DFT results

compound; symmetry; system; method; remark; surface energy per unit area [J/m²]
AsPdY(100) slab; No. 62; 13.9 Å thick; GGA-PBEsol; -; 1.55
Ir3Mn(111) slab; No. 221; 4.4 Å thick; HSE; doubtful: it includes the strain energy of another functional's geometry; 1.98
Ga2IrLa5(010) slab; No. 55; 12.1 Å thick; HSE12s; doubtful: it includes the strain energy of another functional's geometry; 0.82
InGa2AlSe6; C2/c; (001) surface, 6.5 Å film; r²SCAN; -; 0.21
Cu4Pt3(11-20) slab; No. 160; 6.7 Å thick; PET-OMat-S (machine-learned potential); -; 1.84
IrRhW(010) slab; No. 11; 10.8 Å thick; MACE-MPA-0 (machine-learned potential); -; 2.53
HfRh2Al5; I4/mmm; (100) surface, 10.1 Å film; HSE; doubtful: it includes the strain energy of another functional's geometry; 2.03
Cu2PdTi2(110) slab; No. 129; 4.5 Å thick; HSEsol; doubtful: it includes the strain energy of another functional's geometry; 1.94